Calculated properties

r2SCAN predicts that an O atom (of a hydroxyl; neighbours Zn at 2.01 Å (which has 4 O), Zn at 2.03 Å (3 O), Zn at 2.06 Å (4 O); H at 0.980 Å; 0.98 Å from the defect) at interstitial H (charge -1; as a hydroxyl; nearest metals Zn at 2.4 Å, Zn at 2.5 Å, Zn at 2.5 Å, Zn at 2.6 Å and Ga at 2.8 Å) in amorphous Ga-Zn oxide (Ga:Zn = 1:5) (remark: not checked against measurements; a learned potential made the glass; metals trap two of the electrons, and in HSE06 such forms are almost never as stable as charge +1; includes a lasting rearrangement of the glass; without the cell's charged background, about 0.2 eV higher per unit of positive charge; with the core hole its sign may differ) has an initial-state O 1s core-level binding energy shift relative to the O average in the defect-free film of 0.81 eV and a change in the atom's initial-state O 1s binding energy on introducing the defect of 1.10 eV. r2SCAN gives an O atom (bonded to 2 Ga and 1 Zn; 2.69 Å from the defect) at an O vacancy (charge 0; the missing O was bonded to 2 Ga and 2 Zn; nearest metals Ga at 1.5 Å, Ga at 1.6 Å, Zn at 2.5 Å, Zn at 2.8 Å and Zn at 3.3 Å) in amorphous In-Ga-Zn-O (In:Ga:Zn = 1:1:4) (remark: not checked against measurements; a learned potential made the glass; includes a lasting rearrangement of the glass; with the core hole its sign may differ) an initial-state O 1s core-level binding energy shift relative to the O average in the defect-free film of 0.16 eV and a change in the atom's initial-state O 1s binding energy on introducing the defect of -0.26 eV. one-shot HSE06 on r2SCAN+rVV10 orbitals and geometries gives a free-standing Hf0.5Zr0.5O2 slab (parent phase: monoclinic P21/c, orientation: (001), cation layers: 6) (Hf and Zr in alternate planes, 2×1 cell, bare, doped with 1 Ce for Hf per 53 Å² cell, dopants in the outermost cation layer at the face with the lower vacuum level before doping) (remark: not checked against measurements) an incorporation energy per Ce dopant from fluorite-structure CeO2, with monoclinic HfO2 as by-product of -0.383 eV per Ce. r2SCAN+rVV10 gives wz-AlN:Ca,Hf with 16.7% Ca and 16.7% Hf as percentages of all cation sites (uniform switching path through layered-hexagonal, (0001) film, ε_biax = +3%, one quasirandom Al32Ca8Hf8N48 cell) (remark: not checked against measurements) a polarization switching barrier of 150.1 meV per formula unit, a ΔE(reversed − initial), same dopant site occupancy of -17.6 meV per formula unit and a P_s along c (ΔP/2) of 94.7 μC cm⁻². r2SCAN+rVV10 gives Pr-doped polar orthorhombic HfO2 (Pca2₁) with Pr on 18.8% of cation sites and charge-compensating vacancies on 4.69% of O sites (cell and ions relaxed to zero stress, single Hf26Pr6O61 SQS cell) (remark: the polar phase is strongly distorted) an average QTAIM atomic charge of Pr of 2.22 e, an average QTAIM atomic charge of Hf of 2.71 e and an average QTAIM atomic charge of O of -1.37 e. r2SCAN+rVV10 gives Nb_1 on clean MgO(100) a shortest adatom–O bond length at the global-minimum site of 2.21 Å, a h_ad at the global-minimum site (zero at the clean surface's outermost atom) of 2.29 Å, a Bader charge in the most favourable adsorption site of -0.03 e and a magnitude of the adatom's Hirshfeld magnetic moment (spin only) at the lowest-energy site of 4.29 Bohr magnetons. r2SCAN ΔSCF on r2SCAN+rVV10 geometries predicts that a C atom (bonded to 3 H and N; C-N 1.45 Å) of intact adsorbed Ti(NMe2)4 on clean monoclinic ZrO2(-111) slab (adsorbate coverage of 0.75 per nm²) (remark: not checked against measurements) has a core-level C 1s binding-energy shift relative to C bonded to 3 H and N in gaseous Ti(NMe2)4, a mean over 8 such atoms of -0.18 eV, an initial-state part of the C 1s shift (relative to C bonded to 3 H and N in gaseous Ti(NMe2)4, a mean over 8 such atoms) of 1.22 eV and a final-state (screening) part of the C 1s shift (relative to C bonded to 3 H and N in gaseous Ti(NMe2)4, a mean over 8 such atoms) of -1.40 eV. HSE06 predicts that polar orthorhombic (Pca21) Hf0.5Zr0.5O2 with Ge on 6.25% of the cation sites and Ce on 6.25% of the cation sites (stress-free, one quasi-random Hf14Zr14Ge2Ce2O64 cell) (remark: not checked against measurements) has an average ion-clamped dielectric constant ε_∞ of 4.57. ωB97M-V/SMD//B3LYP-D4 predicts that the third transition state in the aqueous cleavage of the Si-N bond of SiF3-NHSiH3 (a cluster model of silicon nitride) by acid hydrolysis with H3O⁺ (2 further explicit waters, etchant at 1 mol/L, associative path; at this point: Si-O forms) has a WBI(Si–N_leaving) of 0.52, an IAO charge on the central Si atom of 2.03 e, a leaving-nitrogen IAO charge of -0.94 e and a WBI of the forming Si–O bond of 0.04. rev-vdW-DF2 gives Mo(N(CH3)2)4 adsorbed on Si-terminated tetragonal MoSi2(112) precovered with 4.8 CH3 per nm² (lateral cell area: 1.65 nm²) (remark: this method missed its lab check on clean surfaces; an adsorbed state may be short-lived; it binds differently on the clean surface) a change in adsorption energy relative to the clean surface (positive = weaker binding) of 2.36 eV. r2SCAN ΔSCF on r2SCAN+rVV10 geometries predicts that a C atom (in C4H12N2Sb; bonded to 3 H and N; one of 4 alike) of the adsorbed product of the step O-H* + Sb(NMe2)3 → O-Sb(NMe2)2* + HNMe2 on hydroxylated alpha-phase Al2O3 (0001) with 15.3 × 10¹⁴ bridging OH groups per cm² (adsorbate coverage of 0.73 per nm²) (remark: not checked against measurements; the product may have lower forms; less sure, as electrons probably drifted into a level that the hole pulls down) has a core-level C 1s binding-energy shift (relative to C bonded to 3 H and N in gaseous Sb(NMe2)3) of -0.79 eV and a final-state (screening) part of the C 1s shift (relative to C bonded to 3 H and N in gaseous Sb(NMe2)3) of -0.78 eV. transition-state theory on RPBE with r2SCAN+rVV10's prefactor gives a single Co adatom on Mo(110) with Pb in a quarter of its top layer (remark: not checked against measurements; a lower route may have been missed; the adatom is metastable, as it's lower once it enters or rearranges the surface; the added element's arrangement is assumed) a single-path hopping rate in the most favorable direction at 25 °C of 3.5e-06 s⁻¹, a single-path hopping rate in the most favorable direction at 100 °C of 0.015 s⁻¹, a single-path hopping rate in the most favorable direction at 250 °C of 200 s⁻¹ and a single-path hopping rate in the most favorable direction at 400 °C of 39000 s⁻¹. harmonic transition-state theory on RPBE//rev-vdW-DF2 predicts that the reaction SiH3Cl* → SiH3* + Cl* on Si-terminated tetragonal WSi2(112) precovered with 14.5 Si per nm² (1.24 nm² cell) (remark: the search may have missed a lower arrangement of the layer) has a log10 of the reactive uptake coefficient per gas-surface collision at T = 300 °C of -8.6. r2SCAN+rVV10 gives the band of the bend of OH bonded to Si (mixed with the motion of the slab's own bonds; the higher in wavenumber of 2 such; one mode per cell) at the reacting site before the step O-H* + SiHCl3 → O-SiHCl2* + HCl on amorphous SiO2 with 4.1 OH per nm² (1.5 nm² cell) (remark: not checked against measurements; one small patch, and a learned potential made the glass; less sure, as it couples to atoms that were held) an IR band intensity per simulation cell (electric field along the surface normal) of 79 km/mol. r2SCAN on r2SCAN+rVV10 geometries gives a surface Co atom (bonded to 9 Co, and to Ti of the adsorbate; level with the adsorbate-free surface's top heavy atom; one of 2 alike) beside the adsorbed product of the step Ti(NMe2)4 → Ti(NMe2)3* + NMe2* on bare Co(0001) (coverage 1.19 per nm²) (remark: the product may have lower forms) a ground-state QTAIM charge of Co of -0.37 e, a Bader atomic charge q(Co) in the core-hole final state, hole charge counted of -0.41 e, a spin magnetic moment localised on the cobalt site in the ground state (GS) of 1.62 Bohr magnetons, a local spin magnetic moment on Co in the core-hole state of 0.35 Bohr magnetons and a range (max − min) of Co 2p3/2 shifts over like atoms in the initial-state approximation of 0.09 eV. HSE06 gives O vacancy with added H near the amorphous HfO2/amorphous InGaZnO4 interface (6.3 Å from interface 1 on the amorphous InGaZnO4 side) (remark: one site in one model; shallow levels aren't counted; the passivant doesn't stay bonded at the defect; includes a wider rearrangement of the stack; its depth differs with its charge) a thermodynamically stable charge state with E_F at the valence band maximum of amorphous InGaZnO4 of 3 e and an equilibrium defect charge in the n-type limit, E_F = E_C of amorphous InGaZnO4 of 1 e.